[r2SCAN+rVV10] Ba4BiAsI2 in P2/m, No. 10: energy offset between the first and second valence bands = 0.18 eV
[r2SCAN+rVV10] C6H7ClN2O3 in P21/c, No. 14: energy offset between the first and second valence bands = 0.00 eV